## PdAgZn2 in No. 225
r²SCAN results
G: 31.0 GPa
Young's modulus: 86.3 GPa
ν: 0.39
D_calc: 9.78 g/cm³
K: 135 GPa
elastic anisotropy index Aᵁ: 9.6